[transition-state theory on optB88-vdW//r²SCAN+rVV10] clean TiN(100) surface, reaction Ru(dmbd)(CO)3 → Ru(dmbd)(CO)2* + CO* (Ru(dmbd)(CO)3 = tricarbonyl(2,3-dimethylbutadiene)ruthenium) at a full inhibitor layer of trimethoxy(propyl)silane (bound by Si(nPr)(OMe)3 → SiC5H13O2* + CH3O*; 1.7 per nm²), 1.78 nm² supercell, gas pressure 10 Pa (remark: not checked against measurements; an unconfirmed saddle; its electronic state is in doubt; with estimated vibrations): activation energy of the reaction from the adsorbed state, from the local Arrhenius slope at 250 °C = 1.42 eV, common logarithm of the forward reaction rate coefficient (per second, from the adsorbed state) at 250 °C = -1.9, log10 of the forward rate per site in s⁻¹ at 250 °C, ignoring the reverse reaction = -10.3
[transition-state theory on rev-vdW-DF2//r²SCAN+rVV10] bare (110) face of tungsten, reaction [C2H3O2]* + MoCl5 → Cl* + [C2H3O2]MoCl4* at a full inhibitor layer of acetic acid (bound by AcOH → C2H3O2* + ½ H2; 7.4 per nm²), 1.48 nm² supercell, gas pressure 10 Pa (remark: not checked against measurements; each molecule is taken to wait as the bound ion; the adsorbed precursor is ionized, so this holds only at about one per cell; with estimated vibrations): activation energy of the reaction from the adsorbed state, from the local Arrhenius slope at 400 °C = 2.98 eV, common logarithm of the forward reaction rate coefficient (per second, from the adsorbed state) at 400 °C = -10.9, log10 of the forward rate per site in s⁻¹ at 400 °C, ignoring the reverse reaction = -13.9